First-principles data

crystal, space group, system, functional, remark, result
gallium(III) antimonide (GaSb), No. 216, "Sb primary knock-on atom (PKA), E_PKA = 13.1 eV, one run, T = 0 K, 144 atoms, CN = 4 (Ga), initial velocity along [1 0.08 0.09], 55° off the PKA→bonded neighbor vector, impact parameter b = 1.6 Å to Ga 4.8 Å ahead", r²SCAN molecular dynamics, the atoms were still rearranging at a trajectory's end, "number of surviving Ga vacancies 0.00; number of surviving Sb vacancies 0.00; number of surviving interstitials, off-site atoms and antisites 2; number of replacement atoms (excluding antisites) 0.00; final PKA distance d_final from its starting site 2.4 angstrom"
indium gallium zinc oxide (InGaZnO4), -, "O primary knock-on atom (PKA), layered, Ga/Zn-ordered, axes b < a < c, PKA bonded to 1 Ga and 3 In, 182-atom supercell, 0 K, recoil ~3° off [001], 56° from the closest bond direction, impact parameter 1.7 Å to the O atom 4.5 Å ahead, single trajectory, recoil energy 15.7 eV", r²SCAN molecular dynamics, -, "number of surviving Ga vacancies 0.00; number of surviving In vacancies 0.00; number of surviving O vacancies 1; number of surviving Zn vacancies 0.00; number of surviving interstitials, off-site atoms and antisites 1; number of replacement atoms (excluding antisites) 0.00"